DFT results

FePt8 [I4/mmm] by HSE06 → total magnetic moment per atom 0.82 Bohr magnetons per atom
intermetallic Y3NbRu4 [P4/mmm, no. 123] by GAM → N(E) within ~0.4 eV of E_F 0.617 states/eV per atom
Zr8Ga4CN3 [P-3m1, no. 164], neutral carbon interstitial (C_i), supercell size: 48 atoms by HSE06 → N(E) within ~0.4 eV of E_F 0.317 states/eV per atom
ordered Mg0.5Cd0.5Se0.5Te0.5 [Cc, no. 9] by PBEsol → bulk modulus K 43 GPa
intermetallic Pd6AlSn2 [P-62m, no. 189], zinc substituting for tin (Zn_Sn), 25% Zn doping by r2SCAN+SOC → N(E) within ~0.4 eV of E_F 0.363 states/eV per atom
intermetallic Zr3RuRh2 [P-3m1, no. 164] by r2SCAN → N(E) within ~0.4 eV of E_F 0.840 states/eV per atom
Ta5Mo4Pt [P4/mmm], (101) surface, 6.3 Å film by optB88-vdW → vacuum work function 3.98 eV
intermetallic Fe13Ga9 [C2/m, no. 12], neutral iron vacancy defect (Vac_Fe) (site 4 of 6), in the iron-rich limit, using a cell of 44 atoms by MACE-MPA-0 (machine-learned potential) → formation energy E_f 0.98 eV
RaCrS2 (radium chromium sulfide) [P4/nmm, no. 129] by HSE06 (remark: doubtful) → theoretical energy band gap 1.04 eV
La8Ru3Pt2 [P-1], neutral Pt-on-La antisite (next to 2 Pt and 2 Ru), 26-atom cell by HISS → N(E) within ~0.4 eV of E_F 0.544 states/eV per atom
(001) YAgSSe surface [P21, no. 4], slab thickness = 13.0 Å by optPBE-vdW → CBM depth below vacuum 4.62 eV
intermetallic VW [Pm-3m, no. 221], titanium substituting for vanadium (Ti_V), 1/16 substitution by r2SCAN → N(E) within ~0.4 eV of E_F 0.926 states/eV per atom
monoclinic tantalum ditelluride [C2/m, no. 12], antimony substituting for tellurium (Sb_Te) (site 3 of 3), 1/18 substitution by rVV10 → N(E) within ~0.4 eV of E_F 0.466 states/eV per atom
zinc selenide (ZnSe) [R3m, no. 160], (11-20) slab, slab thickness = 4.0 Å by HSE06 → CBM depth below vacuum 2.94 eV [measured: ZnSe (F-43m): electron affinity = 4.09 eV (300 K)]
RhPtGe (rhodium platinum germanide) [F-43m, no. 216], (110) slab, slab thickness = 6.1 Å by r2SCAN → N(E) within ~0.2 eV of E_F 0.772 states/eV per atom
SnZnSSe [P3m1, no. 156], sheet, 2 layers thick by LDA → cleavage energy E_cl 0.29 J/m^2
(100) CaAg2SiSe4 surface [I222, no. 23], slab thickness = 14.1 Å by rev-vdW-DF2 → CBM depth below vacuum 4.87 eV
(101) intermetallic CoCu8 surface [I4/mmm, no. 139], slab thickness = 9.7 Å by HSE06 → vacuum work function 4.30 eV
tin sesquiselenide (Sn2Se3) [Pnma, no. 62] by SevenNet-l3i5 (machine-learned potential) → bulk modulus K 12 GPa
(100) ordered Cd0.8Zn0.2S0.8Te0.2 surface [I-4m2, no. 119], slab thickness = 8.3 Å by PBEsol → CBM depth below vacuum 4.18 eV
ordered MgTe0.5S2.5 [C2/c, no. 15] by r2SCAN → N(E) within ~0.4 eV of E_F 0.149 states/eV per atom
(11-20) ordered Hg0.8Zn0.2Se0.4Te0.6 surface [R3m, no. 160], slab thickness = 6.6 Å by r2SCAN → CBM depth below vacuum 4.17 eV
SrRuSi3 (strontium ruthenium silicide) [I4mm, no. 107], (100) slab, slab thickness = 6.3 Å by HSE06 → theoretical energy band gap 0.00 eV
bismuth niobate (BiNbO4) [P-1, no. 2], molybdenum substituting for bismuth (Mo_Bi) (6-fold site), 1/4 substitution by PBEsol+SOC → total magnetization of the cell 2.978 μB, maximum local spin moment 2.301 μB, maximum absolute local orbital moment 0.097 μB